Simulation summary

[GFN1-xTB (tight binding)] CSi5 [P3m1], B_Si center (site 2 of 5), substitution level 1/20: N(E) within ~0.4 eV of E_F = 0.147 states/eV per atom
[GGA-PBE] PrSbTe [P4/nmm]: magnetic moment = 0.65 μB per atom